Calculations on a N–W defect pair (N(O)–W(Hf)) in hafnium zirconate (HfZrO4) in Pc, monoclinic (polar orthorhombic phase, Hf and Zr in alternate (001) planes, charge -1, spin 1, on the O site with 2 Hf and 2 Zr at a mean 2.19 Å, about C1 symmetry, nucleus: Zr with 6 O at 2.11 to 2.33 Å and 1 N at 2.18 Å, 3.35 Å from the atom with the most spin) with DD-PBE0 on HSE06 geometries (remark: not checked against measurements) yield an e²qQ/h (⁹¹Zr) of 29.9 MHz.

Calculations on a F–Y defect pair (F(O)–Y(Zr)) in baddeleyite (zirconium(IV) oxide) (charge -1, spin 1/2, on the O site with 3 Zr at a mean 2.09 Å, about C1 symmetry, nucleus: Zr with 6 O at 2.09 to 2.30 Å and 1 F at 2.18 Å, with the most spin) with DD-PBE0 on HSE06 geometries (remark: not checked against measurements) yield an e²qQ/h (⁹¹Zr) of -17.2 MHz.